Computed values

shorted Hf0.5Zr0.5O2-based FeCAP (Pca21 phase, (001) orientation) with CoSi2(001) electrodes terminated by silicon, 8 cation planes thick, ordered alloy, fluorite-type CoSi2 strained to fit the film, abrupt single-domain model, polarization counted from cubic fluorite, with 1/2 O removed and 1/2 N added for each outermost cation at its top interface, polarized toward the top interface, at the interface that the polarization points away from
functional: r2SCAN+rVV10
remark: not checked against measurements; the electrode is strained by up to 5.1%
areal density of contacts from the film's O to the electrode's Si: 7.6 per nm²
shortest length of contacts from the film's O to the electrode's Si: 1.67 Å
mean length of contacts from the film's O to the electrode's Si: 1.67 Å
areal density of contacts from the film's Zr to the electrode's Si: 7.6 per nm²
shortest length of contacts from the film's Zr to the electrode's Si: 3.18 Å
mean length of contacts from the film's Zr to the electrode's Si: 3.28 Å